{"compound": "one adsorbed magnesium atom on a dimerized Si(100)-(2×1) surface whose dimer atoms each carry a single chlorine atom", "method": "r2SCAN+rVV10", "remark": "the adatom is metastable, as it's lower once it enters or rearranges the surface; may depend on the cell and k-mesh", "shortest distance to an Cl atom at the most stable adsorption site [Å]": 2.61, "zad − z_top(clean) at the lowest-energy site [Å]": -0.79, "Bader charge at the preferred adsorption site [e]": 1.57, "abs(ms) of the adatom from Hirshfeld partitioning, lowest-energy adsorption site [Bohr magnetons]": 0.21}